| crystal | space group | system | theory | remark | result |
|---|---|---|---|---|---|
| chalcopyrite cadmium germanium arsenide | - | point defect $\mathrm{Lu_{Cd}}$, substituted fraction x = 1/8 | optB86b-vdW | doubtful: it includes the strain energy of another functional's geometry | substitution energy -0.7 eV |
| Ba$_{4}$O$_{12}$Ru$_{3}$Ta | R-3m | point defect $\mathrm{V_{O}}^{0}$ (next to 2 Ru), 40-atom supercell | r²SCAN | - | N(E) within ~0.4 eV of E$_{F}$ 0.276 states/eV per atom; spin polarization P close to the Fermi level -67.56 %; total magnetic moment per cell 6 μ_B; max. atomic spin moment m$_{s}$ 1.117 μ_B |
| Pd2PtSn4 | C2/m | - | PBEsol | - | a-axis length 7.360 Å; b 4.255 Å; lattice parameter c 9.644 Å; D$_{calc}$ 10.04 g/cm³; mean nearest-neighbour (NN) spacing 2.701 Å; average distance from Pt to its 8 nearest neighbors 2.755 Å |
| Ni2Cu4Al | R3m | (11-20) surface, 3.8 Å film | r²SCAN | - | mean nearest-neighbour (NN) spacing 2.398 Å; height difference between the highest and lowest nuclei in the film 2.969 Å; shortest nearest-neighbor distance 2.228 Å |